compound, theory, volume per atom [Å3/atom]
wurtzite BiGa, revPBE, 35.1